Simulation summary

Hg3Cd8TcTe12 (space group P1) was studied in r²SCAN+rVV10, where its largest atom-resolved magnetic moment equals 3.41 Bohr magnetons, its μ0M equals 0.00 T and its magnetic energy difference ΔE = E_other − EFM (lowest-energy other order) equals -12 meV per magnetic atom.